Calculated properties

Within r²SCAN, CrTi₅N₆ (C2/m) is found to have a formation energy per atom of -1.74 eV/atom. Within r²SCAN, Zr₂VZn (P4/mmm) is found to have a formation energy per atom of -0.18 eV/atom. Cs2SnF6 (P-3m1) was studied in r²SCAN, where its formation energy per atom equals -3.02 eV/atom. Within r2SCAN+rVV10, C12H16Cs2N12O16Zn (C2/m) is found to have a formation energy per atom of -0.89 eV/atom. Within r2SCAN+rVV10, Na₃Bi₃PaTe₈ (R-3m) is found to have a formation energy per atom of -0.70 eV/atom. Within r2SCAN+U+rVV10, NaCaCrCl₆ (P-31c) is found to have a formation energy per atom of -1.99 eV/atom. Within r²SCAN, RaSi(PO₄)₂ (C2/m) is found to have a formation energy per atom of -2.81 eV/atom. Within r²SCAN, Rb₄RhO₄ (I4/m) is found to have a formation energy per atom of -1.27 eV/atom. Within r²SCAN, LaNiGa (P21/c) is found to have a formation energy per atom of -0.61 eV/atom. Pd₃Te₂Se₆ (R-3) was studied in r²SCAN, where its formation energy per atom equals -0.21 eV/atom. Li₃Zn(CO₃)(PO₄) (P2₁) was studied in r²SCAN, where its formation energy per atom equals -2.16 eV/atom. MnPd₂O₆ (P-31m) was studied in r2SCAN+rVV10, where its formation energy per atom equals -0.96 eV/atom. Ba3YPd2O9 (P-3m1) was studied in r²SCAN, where its formation energy per atom equals -2.10 eV/atom. C₆H₈CuIN₂ (P2₁/c) was studied in r2SCAN+rVV10, where its formation energy per atom equals -0.09 eV/atom. Nb₄Sn₂C (Pbam) was studied in r²SCAN, where its formation energy per atom equals -0.32 eV/atom. Cs₃K₂NpO₆ (C2/m) was studied in r²SCAN, where its formation energy per atom equals -2.18 eV/atom. La₂Ni₁₂Si₇ (P-6) was studied in r²SCAN, where its formation energy per atom equals -0.60 eV/atom. Within r²SCAN, BiFeIO₆ (P-31c) is found to have a formation energy per atom of -0.90 eV/atom. Within r²SCAN, ScNb2Pd9 (I4/mmm) is found to have a formation energy per atom of -0.56 eV/atom. La₃Pa₂UN₆ (C2/m) was studied in r²SCAN, where its formation energy per atom equals -1.70 eV/atom. Within r2SCAN+rVV10, CuSiF₆·4H₂O (P2₁/c) is found to have a formation energy per atom of -1.82 eV/atom. Ba2Sn2As2P (C2/m) was studied in r2SCAN+rVV10, where its formation energy per atom equals -0.80 eV/atom. Within r²SCAN, Dy₃Ni₆Ga₂ (Im-3m) is found to have a formation energy per atom of -0.56 eV/atom. Within r2SCAN+rVV10, ZnN₆O₁₄ (Fdd2) is found to have a formation energy per atom of -0.36 eV/atom. Within r2SCAN+U, Sr2Co(SeO3)2Cl2 (P21/c) is found to have a formation energy per atom of -1.94 eV/atom. Cd₂FePuO₆ (R-3) was studied in r2SCAN+U, where its formation energy per atom equals -1.96 eV/atom. Cs₂Cu(SeO₄)₂·4H₂O (P2₁/c) was studied in r²SCAN, where its formation energy per atom equals -1.12 eV/atom. Within r²SCAN, Ba₃Y₂WO₉ (Immm) is found to have a formation energy per atom of -3.25 eV/atom. Within r2SCAN+rVV10, C₂₀H₂₆MnN₄O₁₂S₂ (P-1) is found to have a formation energy per atom of -0.50 eV/atom. Within r²SCAN, SrMg₂Au₃ (Cmcm) is found to have a formation energy per atom of -0.63 eV/atom. Experiment gives CoAl3 (phase not stated) a formation enthalpy of -36.4 kcal/mol (298 K). Within r²SCAN, CoAl₃ (Cmcm) is found to have a formation energy per atom of -0.33 eV/atom. Within r2SCAN+U, Na₂Fe(HPO₃)₂ (Pnma) is found to have a formation energy per atom of -1.95 eV/atom.